At the DD-PBE0 on HSE06 geometries level, yttrium-site zinc (Zn$_{Y}$) in cubic yttrium oxide (charge +2, spin 3/2, on the Y site with 6 O at a mean 2.28 Å, about C3 symmetry, nucleus: Y with 6 O at 2.22 to 2.33 Å, 2.3 Å from the atom with the most spin, mean of 3 alike) (remark: a lower, rearranged state exists; the ground state is unsure; the isotropic part lacks core polarization) shows an isotropic ⁸⁹Y hyperfine coupling a of 2.14 MHz and an axial ⁸⁹Y hyperfine coupling b (A∥ = a + 2b) of -0.21 MHz.
At the r²SCAN on HSE06 geometries level, hafnium-site yttrium next to interstitial hydrogen (Y$_{Hf}$–H$_{i}$) in hafnium oxide (HfO$_2$) [Pca2$_1$] (charge +1, spin 1/2, about C1 symmetry, nucleus: Y with 8 O at 2.14 to 3.06 Å and 1 H at 2.75 Å, part of the defect, 2.39 Å from the atom with the most spin) (remark: the electron may be partly the host's own; the isotropic part lacks core polarization) shows an isotropic ⁸⁹Y hyperfine coupling a of 1.27 MHz and an axial ⁸⁹Y hyperfine coupling b (A∥ = a + 2b) of -0.55 MHz.